DFT results

an unsaturated bond on a Si atom bonded to three O atoms, close to the interface of SiO2 on Si0.75Ge0.25(110) strained to match Si (4.3 Å into the amorphous SiO2 from interface 2, total charge 0, reaction: Si-H + H2O → Si-OH + H2) was studied in HISS (remark: one path at one site in one model; may include a change elsewhere in the stack; not checked against measurements), where its E_rel of the initial state (ref. charge-neutral passivated site alone and free H2O) equals 0.49 eV, its transition-state energy relative to the isolated neutral passivated site and gas-phase H2O equals 1.51 eV and its EFS relative to isolated neutral passivated site + H2O(g) equals -0.78 eV.

Within DFT-r2SCAN, near-interface trivalent silicon (two Si back bonds, one O back bond), HfSiO4 on Si(001) (0.6 Å into the Si from interface 2, the lower (001) face of Si against HfSiO4, total charge 0, reaction: Si-H + H2O → Si-OH + H2) (remark: one path at one site in one model; not checked against measurements) is found to have an E_rel of the initial state (ref. charge-neutral passivated site alone and free H2O) of -0.77 eV, a transition-state energy relative to the isolated neutral passivated site and gas-phase H2O of 0.77 eV and an EFS relative to isolated neutral passivated site + H2O(g) of -0.62 eV.

Within HISS, a Si dangling bond (backed by two Si and one Ge, a centre of the Pb family) near the interface of SiO2 on Si0.5Ge0.5(001) strained to Si (0.9 Å into the Si0.5Ge0.5 from interface 1, total charge 0, reaction: Si-H + H2O → Si-OH + H2) (remark: one path at one site in one model; the reactants have a lower arrangement; not checked against measurements) is found to have an E_rel of the initial state (ref. charge-neutral passivated site alone and free H2O) of 0.16 eV.

a Ge dangling bond, two Ge and one Si backbonds, near the SiO2/Si0.25Ge0.75(001) interface with relaxed Si0.25Ge0.75 (0.5 Å into the Si0.25Ge0.75 from interface 2, total charge 0, reaction: Ge-H + H2O → Ge-OH + H2) was studied in r2SCAN+rVV10 (remark: one path at one site in one model; not checked against measurements), where its E_rel of the initial state (ref. charge-neutral passivated site alone and free H2O) equals -0.49 eV and its transition-state energy relative to the isolated neutral passivated site and gas-phase H2O equals 1.58 eV.